Calculated properties

Within PBE+D3(BJ), As_{Te} (site 2 of 6) in InSb3Te6 in #160 (1 in every 24 substituted) is found to have a ΔE_sub of 0.53 eV.
Within rev-vdW-DF2, CuMgCaS3 in #189 (remark: doubtful: it includes the strain energy of another functional's geometry) is found to have a formation enthalpy of -1.19 eV/atom.
Within SevenNet-l3i5 (machine-learned potential), Ag_{Al}^{0} in AlAg in #166 (32-atom cell, Ag-rich growth conditions) is found to have a formation energy of -0.26 eV.
Within r²SCAN, a (100) slab of Cu3Ti-type SnCu3 (4.3-Å-thick slab) is found to have a density of states within about 0.2 eV of the Fermi energy of 0.497 states/eV per atom.